First-principles data

Sc4AlIn3O12 in P-1, No. 2 by DFT-PBEsol => G_VRH 64.88 GPa, Hill Young's modulus EH 172.7 GPa, max. Γ phonon freq. (computed cell) 659.8 cm⁻¹, Poisson's ratio (Voigt–Reuss–Hill average) 0.331, longitudinal sound speed in the polycrystalline material 6.829 km/s, aggregate shear-wave velocity VS 3.433 km/s
CuAlSn2O6 in R3, No. 146 by hybrid DFT (HSE06) => G_VRH 83.62 GPa, Hill Young's modulus EH 217.6 GPa, elastic constant C11 350.4 GPa, elastic constant C12 160.6 GPa, elastic constant C13 96.66 GPa, elastic constant C33 264.9 GPa
Ta8NiSi3 in P422, No. 89 by MACE-MPA-0 (machine-learned potential) => G_VRH 99.76 GPa, Hill Young's modulus EH 262.5 GPa, elastic constant C11 375.4 GPa, elastic constant C12 195.8 GPa, elastic constant C13 175.8 GPa, elastic constant C33 306.9 GPa
potassium yttrium tetrafluoride in P4/mmm, No. 123 by DFT (LDA) => G_VRH 40.27 GPa, Hill Young's modulus EH 103.5 GPa, elastic constant C11 163.8 GPa, elastic constant C12 63.71 GPa, elastic constant C13 41.49 GPa
CsAgSe in P4/nmm by PET-MAD-S 1.6 (machine-learned potential) => G_VRH 11.00 GPa, Hill Young's modulus EH 28.42 GPa, elastic constant C11 40.54 GPa, elastic constant C12 10.16 GPa, elastic constant C13 17.78 GPa, elastic constant C33 31.78 GPa
KCoSe2 in R3m, No. 160 by PET-OMat-S (machine-learned potential) => G_VRH 27.94 GPa, Hill Young's modulus EH 70.59 GPa, elastic constant C11 99.96 GPa, elastic constant C12 35.85 GPa, elastic constant C13 24.40 GPa, elastic constant C33 81.85 GPa
In4GaAs4Sb in R3m by SevenNet-l3i5 (machine-learned potential) => G_VRH 19.48 GPa, Hill Young's modulus EH 51.18 GPa, elastic constant C11 72.58 GPa, elastic constant C12 32.51 GPa, elastic constant C13 29.75 GPa, elastic constant C33 82.44 GPa
Sb2CrO2Se3 in I4/mmm, No. 139 by SevenNet-0 (machine-learned potential) => G_VRH 23.43 GPa, Hill Young's modulus EH 62.25 GPa, elastic constant C11 106.5 GPa, elastic constant C12 52.40 GPa, elastic constant C13 30.62 GPa, elastic constant C33 106.2 GPa
YAg2Al3 in P6/mmm, No. 191 by MACE-MPA-0 (machine-learned potential) => G_VRH 52.09 GPa, Hill Young's modulus EH 132.6 GPa, elastic constant C11 157.7 GPa, elastic constant C12 60.25 GPa, elastic constant C13 61.13 GPa, elastic constant C33 197.7 GPa
Li2CdZnAs2 in R3m, No. 160 by PET-MAD-S 1.6 (machine-learned potential) => G_VRH 38.05 GPa, Hill Young's modulus EH 92.51 GPa, elastic constant C11 106.3 GPa, elastic constant C12 27.99 GPa, elastic constant C13 26.07 GPa, elastic constant C33 115.2 GPa
Y2Sb in P4/nmm, No. 129 by SevenNet-l3i5 (machine-learned potential) => G_VRH 21.21 GPa, Hill Young's modulus EH 57.45 GPa, elastic constant C11 83.92 GPa, elastic constant C12 58.09 GPa, elastic constant C13 47.33 GPa, elastic constant C33 122.6 GPa
Hg4ZnS2Se3 in Imm2, No. 44 by PET-OMat-S (machine-learned potential) => G_VRH 16.49 GPa, Hill Young's modulus EH 44.17 GPa, Poisson's ratio (Voigt–Reuss–Hill average) 0.340, longitudinal sound speed in the polycrystalline material 3.109 km/s, aggregate shear-wave velocity VS 1.532 km/s, Debye characteristic temperature from elastic data 169.4 K